First-principles data

orthorhombic Cd5SSe4 (space group Imm2), (100)-oriented surface, 8.7 Å film by DFT-PBE => theoretical smallest direct gap 1.410 eV
rhombohedral SnGeSeTe (space group R3m) by DFT-PBEsol (remark: doubtful: the gap is so narrow that the bands may be inverted) => hole mass (harmonic mean over directions) 0.239 m_e
CsCl-type CsBr (space group Pm-3m), (110) surface, 18.0 Å film by HSE06@PBE => theoretical band gap 5.08 eV [observed: bulk CsBr (Pm-3m): band gap 7.18 eV]
anti-CdI2-type Ag2O, (10-11)-oriented surface, 12.1 Å film by DFT-PBE => surface energy 0.51 J/m2